At the SCAN level, ordered Sc0.5Al0.5N in R-3m (R-3m chemical order, 12% hetero-pairs) (remark: doubtful: it includes the strain energy of another functional's geometry) shows an energy relative to the R-3m order with 25% unlike pairs of 3.502 meV/atom.
According to rigid-ion Morse (force field), CaZnO2 (calcium zinc oxide) in R-3m (R-3m chemical order, 38% hetero-pairs) has an energy relative to the R-3m order with 25% unlike pairs of 1.768 meV/atom.